Calculated properties

| Formula | Case | Method | Remark | Energy barrier from the adsorbed reactants to the transition state [eV] | Transition-state energy relative to the separated reactants [eV] | Reverse barrier height measured from the adsorbed product state [eV] | Overall E_a (max. rise from any state to a later one, incl. desorption) [eV] |
|---|---|---|---|---|---|---|---|
| low-cristobalite SiO2(101) surface with 4.9 F per 100 Å² | etch step (*O)SiF3 + CF3(g) → *O• + SiF3(CF3)(g) (CF3• breaking the last Si-O back bond, from the Si side; once the site has reacted with 2 HF), periodic slab with a lateral area of 1.63 nm² | HSE06-D3(BJ)//r2SCAN+rVV10 with a ωB97M-V cluster correction | r2SCAN+rVV10 missed its lab check on barriers; a lower path may exist; semilocal DFT tends to lower or remove radicals' barriers | 2.66 | 2.55 | 0.32 | 2.72 |